Simulation summary

NaGaTe3 (Pnma), temperature: 600, bands: hse06, carriers: electrons, doping: 19
functional: r2SCAN's bands fitted to HSE06's (with spin-orbit coupling)
electronic band gap used (HSE06 hybrid functional, spin-orbit effects included): 1.29 eV

rhombohedral WTe7O24 (R-3)
functional: r2SCAN meta-GGA
volume: 12 Å³/atom

MoTeSe (P63mc)
functional: DD-r2SCANH with spin-orbit coupling
calculated energy gap: 1.1 eV

cubic NOF3(110) surface (Pa-3)
functional: r2SCAN meta-GGA
specific surface energy: 0.0 J m-2

orthorhombic BaAg8(151) surface (Cmmm)
functional: r2SCAN meta-GGA
specific surface energy: 0.7 J m-2

tetragonal CdTe (P42/mnm)
functional: r2SCAN+rVV10
formation enthalpy: -0.5 eV per atom
lab value: CdTe (F-43m): formation enthalpy = -102 kJ/mol (293 K)

BaHo2NiO5 (Immm)
functional: HSE06 hybrid DFT
remark: 4f levels left out
calculated energy gap: 3.6 eV

tetragonal CuInGe2N4(123) surface (I-4)
functional: r2SCAN+rVV10
specific surface energy: 2.1 J m-2

monoclinic ordered CuInSe0.5S1.5 (C2)
functional: HSE06 hybrid DFT
volume: 22 Å³/atom

rhombohedral Cs6ZnTl6Ge6 (R-3)
functional: DFT (PBEsol)
volume: 38 Å³/atom

rhombohedral ordered W0.5Mo1.5O3 (R3)
functional: r2SCAN+U
formation enthalpy: -1.8 eV per atom

GaAlSb2 (P-4m2), temperature: 300
functional: Boltzmann equation in r2SCAN+rVV10
Tr(κ_L)/3 at 300 K from DFT (r2SCAN) and the Boltzmann transport equation: 42.01 W m⁻¹ K⁻¹
lattice thermal conductivity along the least conductive direction at 300 K (BTE, r2SCAN): 39.04 W m⁻¹ K⁻¹
max/min LTC anisotropy at 300 K (DFT-r2SCAN + BTE): 1.11
mean fractional phonon linewidth ⟨Γ/ω⟩ at T = 300 K from vdW-corrected r²SCAN: 0.4 %
Wigner coherence term as a fraction of the total lattice thermal conductivity at 300 K (r2SCAN, Boltzmann transport): 0.20 %

Ba10ThTe24 (P422)
functional: HSE06 hybrid DFT
calculated energy gap: 0.8 eV

orthorhombic Cs3CdGaO4 (P212121)
functional: r2SCAN meta-GGA
calculated energy gap: 2.7 eV

orthorhombic CdIn3AsSe4 (C2221)
functional: r2SCAN+rVV10
minimum optical phonon frequency at q = 0: 35 cm^-1
maximum phonon frequency ω_max at Γ (with NAC): 248 cm^-1
highest principal value of the static permittivity tensor ε(0): 11.4

monoclinic BiSbTe3 (P21/m)
functional: HSE06 hybrid DFT
calculated energy gap: 0.7 eV

rhombohedral Ra7Th(BO3)6 (R-3)
functional: r2SCAN meta-GGA
mass density: 6.69 g/cc
energy above the convex hull of competing phases: -6 meV atom⁻¹
crystal binding energy relative to isolated atoms: 6.29 eV per atom

MnOs3 (P63/mmc)
functional: Meep, on r2SCAN
extinction ratio of the wire grid at 365 nm: 42.8 dB
365 nm transmittance as a wire-grid polarizer: 67 %

BaBi4Ti2Sn2O15 (Cmc21), temperature: 300
functional: r2SCAN meta-GGA
isotopically pure average lattice thermal conductivity at 300 K (r2SCAN, BTE): 1.36 W m⁻¹ K⁻¹
4-phonon to total scattering rate ratio for heat-carrying modes (phonon BTE, r2SCAN, 300 K): 14.0 %
MFP below which phonons contribute 50% of κ_lat at 300 K (r²SCAN, BTE): 5.1 nm

orthorhombic SrTa3O8 (Amm2)
functional: r2SCAN meta-GGA
mass density: 7.91 g/cc
energy above the convex hull of competing phases: 79 meV atom⁻¹
crystal binding energy relative to isolated atoms: 7.15 eV per atom
DOS at the Fermi level: 0.09 per eV per atom

monoclinic K2SiS4 (C2/c)
functional: HSE06 hybrid DFT
calculated direct gap E_g^dir: 3.91 eV

tetragonal WRe(112) surface (P4/nmm)
functional: r2SCAN meta-GGA
specific surface energy: 3.4 J m-2

rhombohedral Li3Ti4NbO12 (R3)
functional: r2SCAN meta-GGA
bulk modulus B: 154 GPa

CoAlO3 (R-3)
functional: r2SCAN+U+rVV10
formation enthalpy: -2.3 eV per atom

triclinic InO(NO3) (P-1)
functional: r2SCAN+rVV10
volume: 13 Å³/atom

rhombohedral CaPd3B (R3m)
functional: r2SCAN meta-GGA
mass density: 7.90 g/cc
energy above the convex hull of competing phases: 85 meV atom⁻¹
crystal binding energy relative to isolated atoms: 4.68 eV per atom
DOS at the Fermi level: 0.47 per eV per atom

cubic PtSbAs (P213)
functional: r2SCAN+rVV10
volume: 20 Å³/atom

Te2Se (P2/c), temperature: 300, bands: hse06, carriers: holes, doping: 19
functional: strained cells' stresses (r2SCAN)
P-wave modulus M as provided to AMSET: 21 GPa

orthorhombic CsFe4Se4 (Amm2)
functional: r2SCAN meta-GGA
volume: 27 Å³/atom

In2Al3As5 (C2)
functional: r2SCANh
calculated direct gap E_g^dir: 2.05 eV
calculated band gap in the presence of spin-orbit coupling: 1.95 eV
mass density: 4.60 g/cc
energy above the convex hull of competing phases: 4 meV atom⁻¹

MgGa(CN2)2(OH) (Cc)
functional: r2SCANh
calculated energy gap: 3.7 eV

trigonal In4C6Te5 (P3m1)
functional: r2SCAN+rVV10
shear modulus: 22 GPa
elastic modulus: 58 GPa